formula & symmetry & system & method & result \\
\hline
ReOCl$_{4}$ & I4, tetragonal & - & DFT (LDA) & largest single-site spin moment (m$_{max}$) 0.603 Bohr magnetons \\
Rh$_{2}$In$_{2}$Sn & - & (10$\bar{1}$0) slab, around 8 Å in thickness, indices relative to the ordered structure's axes, outermost In exchanged for Ga & optB88-vdW & DOS within ~0.2 eV of E$_{F}$ 0.516 states/eV per atom \\
ordered Ga$_{0.6}$Al$_{0.4}$P$_{0.2}$Sb$_{0.8}$(11$\bar{2}$0) surface & R3m, rhombohedral & t$_{film}$ = 6.4 Å & DFT-PBEsol & work function φ 4.90 eV \\
CsTlZn$_{2}$Sb$_{2}$ & P$\bar{3}$m1, trigonal & neutral vacancy on the Zn sublattice (V$_\text{Zn}$), 24-atom supercell, referenced to the pure elements & MACE-MPA-0 (machine-learned potential) & ΔE$_{f}$ 0.82 eV \\